Relaxed structures from a DFT study of an O vacancy in amorphous Ga-Zn oxide (Ga:Zn = 1:5)

They can include metastable forms and reference structures, such as a clean host or a free molecule. Learned potentials proposed many of the starting structures, and made any amorphous part.

A periodic cell (Ga12O77Zn60, charge +2), relaxed in r2SCAN:
149
Lattice="12.2873 0 0 0 12.2873 0 0 0 12.2873" pbc="T T T"
Zn 11.431 5.526 0.11
O 7.26 8.583 0.082
Zn 11.213 0.59 0.318
O 0.95 6.245 0.344
O 9.823 6.904 0.267
Zn 8.406 0.89 0.371
O 5.018 10.87 0.397
Zn 2.113 12.039 0.567
Zn 3.756 9.593 0.66
O 9.909 2.06 0.765
O 3.571 1.015 0.934
O 2.223 3.341 0.881
O 4.111 6.038 0.956
Zn 8.703 5.394 1.085
O 12.248 8.881 1.059
Zn 2.337 5.184 1.235
Zn 9.203 10.425 1.336
Zn 5.504 4.702 1.459
O 7.688 11.736 1.471
Zn 1.372 7.62 1.592
Zn 10.669 7.841 1.722
O 10.656 11.663 1.694
O 10.442 4.812 1.804
Zn 4.832 12.115 1.79
O 7.045 5.889 1.863
Zn 7.34 7.938 1.937
O 2.967 8.542 1.957
Zn 2.945 2.289 2.313
Zn 12.005 10.373 2.272
Zn 10.557 2.925 2.36
O 9.064 8.836 2.443
O 1.399 11.383 2.363
Zn 4.291 7.155 2.562
O 5.698 8.45 2.714
O 4.399 3.57 2.846
O 2.092 6.041 3.07
Zn 2.44 9.938 3.235
O 5.718 0.835 3.281
Ga 7.346 12.156 3.31
O 4.116 10.92 3.41
O 11.683 1.49 3.558
O 11.147 7.258 3.557
Zn 10.349 12.216 3.598
O 7.019 3.636 3.745
Zn 10.104 5.582 3.69
Zn 0.986 0.355 3.755
Zn 6.869 5.608 3.845
O 8.707 0.934 3.881
Ga 5.567 2.603 3.919
O 2.682 1.371 3.986
Zn 3.409 4.936 4.022
Ga 5.361 9.653 3.991
Zn 0.707 6.936 4.148
O 11.163 10.434 4.102
O 10.2 3.631 4.247
O 4.983 6.087 4.21
Zn 9.932 8.804 4.215
O 6.957 10.58 4.218
O 1.449 8.825 4.48
Zn 8.447 2.837 4.621
O 8.509 6.277 4.571
Zn 4.117 0.155 4.65
Ga 11.191 2.38 5.144
Zn 1.901 2.326 5.423
O 4.584 8.861 5.509
Zn 0.364 10.139 5.463
O 5.163 2.098 5.694
O 2.923 4.048 5.674
O 0.968 12.195 5.78
O 0.434 6.109 5.852
Zn 4.928 6.922 5.944
Zn 2.59 8.417 6.018
O 9.051 8.855 6.032
Zn 7.608 10.269 6.018
O 10.395 0.959 6.177
O 0.265 2.842 6.193
Zn 8.213 6.825 6.364
O 4.274 11.66 6.436
O 7.446 12.171 6.441
O 8.515 2.921 6.603
Ga 4.039 3.048 6.808
Zn 1.85 5.295 6.832
Zn 11.195 6.28 6.78
Ga 8.67 1.102 6.947
Ga 11.813 0.078 6.961
Zn 5.734 0.563 6.993
O 3.164 6.823 7.001
O 11.48 10.575 7.036
O 1.802 9.795 7.122
O 6.431 6.633 7.16
Zn 4.729 9.921 7.201
Zn 2.437 11.71 7.173
O 2.761 1.775 7.389
Ga 10.145 9.397 7.417
O 9.551 5.748 7.564
O 6.649 9.493 7.582
O 11.267 8.009 7.907
Zn 0.959 2.457 8.006
Ga 8.949 3.997 8.053
O 4.423 4.04 8.244
Zn 5.91 5.163 8.359
O 1.221 4.308 8.491
Zn 0.515 9.257 8.489
O 12.123 0.93 8.6
Zn 6.052 7.928 8.728
O 8.558 1.014 8.768
O 5.521 0.981 8.865
Zn 3.143 7.417 8.872
O 4.319 9.014 8.92
O 9.403 10.236 8.854
Zn 7.504 10.267 9.019
O 7.458 4.251 9.113
O 10.27 3.365 9.21
O 2.534 11.804 9.182
Zn 3.629 1.156 9.255
Zn 10.325 6.964 9.28
Zn 10.325 1.44 9.485
Zn 2.942 4.192 9.521
Zn 11.914 4.389 9.609
Ga 7.053 0.686 9.855
O 8.62 7.538 9.893
O 1.629 8.429 9.916
O 5.897 6.45 10
Zn 3.048 10.071 9.981
O 12.069 10.438 10.089
Zn 0.817 12.157 10.055
O 3.003 5.986 10.227
Zn 7.768 5.863 10.326
O 11.666 6.17 10.323
O 2.772 2.478 10.444
Ga 10.259 10.796 10.392
O 7.217 11.261 10.525
Zn 1.224 6.673 10.738
O 10.124 0.241 10.979
Zn 6.893 3.473 10.986
O 7.237 1.662 11.376
Zn 4.62 5.921 11.37
O 11.85 3.691 11.48
Zn 9.942 3.356 11.554
O 8.436 4.547 11.632
Ga 8.861 8.186 11.608
Zn 0.619 9.426 11.568
Zn 1.128 2.611 11.743
O 0.698 0.695 11.842
O 9.766 9.768 11.816
O 2.332 10.368 11.81
O 5.26 3.954 11.894
Zn 3.904 2.594 12.07
Zn 6.745 10.42 12.194

A periodic cell (Ga12O77Zn60, charge +2), relaxed in HSE06:
149
Lattice="12.2873 0 0 0 12.2873 0 0 0 12.2873" pbc="T T T"
Zn 11.442 5.524 0.112
O 7.274 8.594 0.083
Zn 11.191 0.589 0.3
O 0.956 6.248 0.342
O 9.832 6.913 0.271
Zn 8.357 0.933 0.43
O 5.027 10.851 0.427
Zn 3.745 9.588 0.647
Zn 2.109 12.044 0.565
O 9.894 2.062 0.765
O 3.579 1.011 0.932
O 2.223 3.336 0.888
O 4.113 6.034 0.958
Zn 8.707 5.401 1.071
O 12.261 8.88 1.065
Zn 2.334 5.182 1.239
Zn 9.19 10.437 1.329
Zn 5.505 4.704 1.459
O 7.682 11.753 1.497
Zn 1.377 7.611 1.603
Zn 10.673 7.852 1.726
O 10.652 11.663 1.685
O 10.439 4.818 1.809
Zn 4.832 12.111 1.797
O 7.051 5.89 1.866
Zn 7.341 7.946 1.934
O 2.975 8.538 1.956
Zn 2.965 2.283 2.311
Zn 12.005 10.385 2.264
Zn 10.562 2.937 2.354
O 9.069 8.847 2.438
O 1.404 11.378 2.364
Zn 4.309 7.16 2.552
O 5.714 8.442 2.743
O 4.401 3.568 2.854
O 2.068 6.038 3.067
Zn 2.443 9.928 3.228
O 5.715 0.836 3.291
Ga 7.338 12.158 3.333
O 4.117 10.913 3.419
O 11.685 1.488 3.549
O 11.142 7.261 3.56
Zn 10.347 12.223 3.581
O 7.016 3.623 3.745
Zn 10.105 5.58 3.694
Zn 0.989 0.354 3.753
Zn 6.869 5.596 3.841
O 8.699 0.924 3.908
Ga 5.563 2.602 3.924
O 2.68 1.367 3.984
Zn 3.405 4.947 4.014
Ga 5.358 9.653 3.998
O 11.164 10.443 4.095
O 10.201 3.618 4.247
O 4.979 6.085 4.21
Zn 0.697 6.932 4.171
Zn 9.939 8.815 4.209
O 6.943 10.587 4.234
O 1.448 8.823 4.486
Zn 8.446 2.848 4.633
O 8.507 6.247 4.589
Zn 4.113 0.148 4.653
Ga 11.19 2.367 5.132
Zn 1.915 2.337 5.417
O 4.582 8.864 5.514
Zn 0.362 10.142 5.457
O 5.168 2.111 5.697
O 2.926 4.051 5.667
O 0.411 6.073 5.85
O 0.968 12.183 5.774
Zn 4.914 6.922 5.943
Zn 2.595 8.434 6.023
O 9.061 8.86 6.032
Zn 7.609 10.262 6.021
O 10.396 0.964 6.183
O 0.266 2.82 6.172
Zn 8.207 6.804 6.372
O 4.276 11.664 6.444
O 7.446 12.164 6.465
O 8.518 2.916 6.615
Ga 4.04 3.057 6.801
Zn 1.844 5.292 6.827
Zn 11.191 6.29 6.796
Ga 11.814 0.073 6.945
Ga 8.67 1.098 6.943
Zn 5.731 0.574 6.998
O 3.147 6.827 6.999
O 11.478 10.576 7.024
O 1.802 9.794 7.138
O 6.42 6.632 7.157
Zn 4.744 9.923 7.203
Zn 2.437 11.702 7.173
O 2.77 1.787 7.379
Ga 10.153 9.398 7.41
O 9.551 5.737 7.578
O 6.655 9.493 7.592
O 11.264 8.01 7.908
Zn 0.963 2.45 7.98
Ga 8.948 3.989 8.065
O 4.421 4.053 8.227
Zn 5.912 5.165 8.366
O 1.205 4.297 8.488
Zn 0.515 9.252 8.498
O 12.13 0.922 8.578
Zn 6.043 7.927 8.722
O 8.554 1.008 8.761
O 5.523 1.006 8.869
Zn 3.138 7.418 8.872
O 4.318 9.009 8.919
O 9.426 10.234 8.851
Zn 7.537 10.299 8.995
O 7.458 4.254 9.116
Zn 3.626 1.161 9.25
O 10.258 3.356 9.228
O 2.53 11.813 9.181
Zn 10.332 6.965 9.288
Zn 10.333 1.424 9.45
Zn 2.934 4.186 9.498
Zn 11.907 4.379 9.621
Ga 7.052 0.701 9.853
O 8.636 7.538 9.912
O 1.629 8.421 9.925
O 5.9 6.451 10.002
Zn 3.04 10.076 9.963
O 12.082 10.431 10.091
Zn 0.809 12.162 10.053
O 3.005 5.975 10.219
Zn 7.768 5.871 10.319
O 11.673 6.162 10.317
O 2.771 2.482 10.444
Ga 10.279 10.79 10.388
O 7.178 11.272 10.499
Zn 1.231 6.659 10.736
O 10.162 0.234 10.943
Zn 6.893 3.481 10.99
O 7.247 1.671 11.371
Zn 4.614 5.906 11.364
Zn 9.933 3.346 11.541
O 11.843 3.688 11.491
O 8.436 4.553 11.628
Ga 8.873 8.192 11.617
Zn 0.636 9.425 11.571
O 0.694 0.696 11.846
Zn 1.126 2.609 11.754
O 9.76 9.78 11.809
O 2.343 10.373 11.803
O 5.262 3.952 11.901
Zn 3.893 2.599 12.067
Zn 6.729 10.416 12.156

A periodic cell (Ga12O78Zn60), relaxed in r2SCAN:
150
Lattice="12.2873 0 0 0 12.2873 0 0 0 12.2873" pbc="T T T"
Zn 11.414 5.595 0.071
O 7.22 8.583 0.051
O 9.799 6.945 0.216
Zn 8.386 0.895 0.317
O 0.945 6.315 0.333
O 5.02 10.889 0.388
Zn 2.148 12.043 0.422
Zn 11.251 0.753 0.471
O 9.723 2.172 0.743
Zn 3.792 9.588 0.692
O 2.425 3.498 0.759
O 3.552 1.059 0.878
O 4.155 6.148 0.919
O 12.187 8.924 1.024
Zn 8.696 5.415 1.064
Zn 2.379 5.307 1.208
Zn 9.232 10.436 1.349
Zn 5.491 4.751 1.419
O 7.686 11.717 1.437
Zn 1.352 7.73 1.534
O 0.097 2.071 1.69
Zn 10.641 7.838 1.705
Zn 4.801 12.173 1.743
O 10.435 4.917 1.791
O 10.626 11.701 1.753
O 7.051 5.899 1.876
Zn 7.305 7.943 1.911
O 2.946 8.586 1.988
Zn 2.978 2.39 2.248
Zn 10.816 3.038 2.212
O 1.403 11.387 2.206
Zn 11.998 10.413 2.28
O 9.034 8.825 2.435
Zn 4.241 7.169 2.61
O 5.666 8.472 2.691
O 4.465 3.598 2.813
Zn 0.874 0.817 2.941
O 2.165 6.094 3.072
O 5.745 0.857 3.194
Zn 2.398 10.042 3.214
Ga 7.332 12.137 3.26
O 4.112 10.952 3.382
O 11.157 7.235 3.521
Zn 10.129 5.536 3.693
Zn 10.326 12.112 3.717
O 7.064 3.619 3.807
Zn 6.896 5.582 3.85
O 2.622 1.372 3.87
Ga 5.599 2.594 3.886
O 8.672 0.821 4
Zn 3.416 4.895 4.02
Ga 5.326 9.669 3.977
O 11.722 1.054 4.148
Zn 0.727 6.982 4.099
O 11.156 10.316 4.103
O 10.293 3.544 4.171
O 5.003 6.063 4.196
Zn 9.934 8.738 4.212
O 6.918 10.598 4.228
Zn 8.532 2.751 4.55
O 1.44 8.889 4.45
Zn 4.011 0.185 4.61
O 8.549 6.265 4.57
Ga 11.18 2.362 5.276
Zn 0.393 10.264 5.435
Zn 1.717 1.848 5.489
O 4.562 8.833 5.473
O 5.103 2.037 5.622
O 2.834 3.971 5.575
O 0.424 6.174 5.816
Zn 4.903 6.889 5.929
Zn 2.543 8.362 5.968
O 9.043 8.847 6.039
Zn 7.612 10.266 5.995
O 1.063 12.214 6.043
O 0.288 2.9 6.257
Zn 8.222 6.822 6.358
O 4.263 11.623 6.38
O 10.366 1.046 6.452
O 8.479 2.942 6.581
O 7.463 12.112 6.613
Ga 3.951 3.035 6.699
Zn 1.783 5.183 6.723
Zn 11.193 6.315 6.763
Zn 5.7 0.542 6.931
O 3.133 6.767 6.929
Ga 8.617 1.14 7.048
O 11.473 10.589 7.016
Ga 11.814 0.095 7.056
O 6.437 6.624 7.119
O 1.803 9.701 7.132
Zn 4.721 9.884 7.156
Zn 2.472 11.589 7.25
O 2.761 1.763 7.382
Ga 10.134 9.433 7.418
O 9.56 5.746 7.556
O 6.645 9.479 7.557
O 11.23 8.022 7.902
Ga 8.952 3.989 8.047
Zn 0.992 2.471 8.058
O 4.401 4.072 8.099
Zn 5.908 5.136 8.305
O 1.224 4.35 8.487
Zn 0.49 9.238 8.48
O 12.127 0.968 8.686
Zn 6.065 7.925 8.689
O 5.52 0.95 8.803
Zn 3.113 7.378 8.787
O 9.409 10.31 8.85
O 8.518 1.145 8.873
O 4.313 8.963 8.866
Zn 7.502 10.344 8.945
O 7.453 4.256 9.094
Zn 3.648 1.135 9.21
O 10.267 3.399 9.233
O 2.59 11.742 9.208
Zn 10.306 6.956 9.271
Zn 2.975 4.178 9.471
Zn 10.34 1.465 9.55
Zn 11.949 4.385 9.632
Ga 6.992 0.705 9.87
O 5.89 6.451 9.94
O 8.601 7.567 9.853
O 1.623 8.411 9.883
Zn 3.064 9.993 9.972
Zn 0.863 12.176 10.03
O 12.058 10.443 10.068
O 3.012 5.982 10.184
O 2.865 2.468 10.325
Zn 7.745 5.886 10.288
O 11.672 6.199 10.297
Ga 10.266 10.857 10.416
O 7.187 11.266 10.495
Zn 1.242 6.664 10.708
Zn 6.909 3.471 10.991
O 10.116 0.278 11.064
Zn 4.623 5.937 11.327
O 7.06 1.64 11.423
Zn 9.91 3.391 11.533
O 11.813 3.772 11.501
Zn 0.612 9.455 11.545
O 8.405 4.605 11.603
Ga 8.827 8.22 11.57
O 0.718 0.677 11.752
O 9.72 9.802 11.802
O 2.372 10.292 11.79
Zn 3.894 2.631 11.946
O 5.278 4.022 11.858
Zn 0.909 2.62 12.23
Zn 6.754 10.445 12.187
